Calculated properties

rev-vdW-DF2 run on bilayer of GaSe-type Ga2SeTe (Te-Ga-Ga-Se from the bottom) on SnSe2 sliding from AbC AccA to AbC BaaB stacking, stacking notation starts at the bottom, capitals mark anions, common in-plane lattice imposed on the layers (remark: not checked against measurements; rough, as the gap is nearly or fully closed) finished: change in the electrostatic potential step (vacuum above minus below) = 7.5 mV, switchable 2D polarization (half the magnitude of the change in the vertical dipole per area) = 0.033 pC/m
HSE06-D3(BJ) on r2SCAN+rVV10 geometries run on MoSSe bilayer on the AbA BcB-to-AbA CaC sliding path, upper layer Se-Mo-S and lower layer S-Mo-Se (bottom to top), P = 1 GPa along the layer normal, ABC notation starting at the bottom, uppercase for anion sites (remark: not checked against measurements) finished: change in the electrostatic potential step (vacuum above minus below) = 93.2 mV, switchable 2D polarization (half the magnitude of the change in the vertical dipole per area) = 0.412 pC/m